Calculated properties

DFT (r2SCAN) gives Tl3AsO4 (P6_3) a 6s-projected electron count per Tl site in the occupied bands of 1.7, a thallium 6s band centre (filled states only, valence band top at zero) of -3.10 eV, a 6p-projected electron count per Tl site in the occupied bands of 0.7, a thallium 6p band centre (filled states only, valence band top at zero) of -2.42 eV, a 4s-projected electron count per As site in the occupied bands of 0.6 and an arsenic 4s band centre (filled states only, valence band top at zero) of -8.37 eV.
DFT (r2SCAN) gives Na3GaNp3S8 (R-3m) a 3p-projected electron count per S site in the occupied bands of 4.7 and a centroid of the occupied S 3p PDOS (E_F = 0) of -2.95 eV.
DFT (r2SCAN) predicts that YbHfRh2 (P4/mmm) has a 4d-projected electron count per Rh site in the occupied bands of 8.3 and a centroid of the occupied Rh 4d PDOS (E_F = 0) of -2.93 eV.
DFT (r2SCAN) gives BaLaCuSi3 (Fmmm) a 3d-projected electron count per Cu site in the occupied bands of 9.7, a centroid of the occupied Cu 3d PDOS (E_F = 0) of -3.42 eV, a 3p-projected electron count per Si site in the occupied bands of 3.2 and a centroid of the occupied Si 3p PDOS (E_F = 0) of -2.70 eV.
DFT (r2SCAN) predicts that Sc5AgIn6 (Immm) has a 3d-projected electron count per Sc site in the occupied bands of 1.9, a centroid of the occupied Sc 3d PDOS (E_F = 0) of -1.43 eV, a 4d-projected electron count per Ag site in the occupied bands of 9.8, a centroid of the occupied Ag 4d PDOS (E_F = 0) of -4.96 eV, a 5s-projected electron count per In site in the occupied bands of 1.2 and a centroid of the occupied In 5s PDOS (E_F = 0) of -5.83 eV.
DFT (r2SCAN) predicts that SrMgAg (P-62m) has a 4d-projected electron count per Ag site in the occupied bands of 9.9 and a centroid of the occupied Ag 4d PDOS (E_F = 0) of -5.11 eV.
r2SCAN+rVV10 gives TlGeON (Pca2_1) a 4p-projected electron count per Ge site in the occupied bands of 1.1, a germanium 4p band centre (filled states only, valence band top at zero) of -4.43 eV, a 2p-projected electron count per O site in the occupied bands of 4.9, an oxygen 2p band centre (filled states only, valence band top at zero) of -2.19 eV, a 2p-projected electron count per N site in the occupied bands of 4.3 and a nitrogen 2p band centre (filled states only, valence band top at zero) of -3.45 eV.
r2SCAN+rVV10 gives Cs3PbIn3Br8 (R-3m) a 5p-projected electron count per Cs site in the occupied bands of 6.0, a cesium 5p band centre (filled states only, valence band top at zero) of -7.78 eV, a 6s-projected electron count per Pb site in the occupied bands of 2.0, a lead 6s band centre (filled states only, valence band top at zero) of -6.90 eV, a 6p-projected electron count per Pb site in the occupied bands of 1.4 and a 5s-projected electron count per In site in the occupied bands of 2.0.
DFT (r2SCAN) predicts that Pa3Cu2Si4 (C2/m) has a 3p-projected electron count per Si site in the occupied bands of 2.7 and a centroid of the occupied Si 3p PDOS (E_F = 0) of -3.49 eV.
r2SCAN+rVV10 gives Rb2NaZnBi2 (Ibam) a 6p-projected electron count per Bi site in the occupied bands of 4.4 and a centroid of the occupied Bi 6p PDOS (E_F = 0) of -1.26 eV.
DFT (r2SCAN) predicts that NiAs-type MgSe has a 4p-projected electron count per Se site in the occupied bands of 5.4 and a selenium 4p band centre (filled states only, valence band top at zero) of -2.10 eV.
DFT (r2SCAN) gives Ba2Ti3Ru4O18 (P2_1/c) a 2p-projected electron count per O site in the occupied bands of 4.9 and an oxygen 2p band centre (filled states only, valence band top at zero) of -3.33 eV.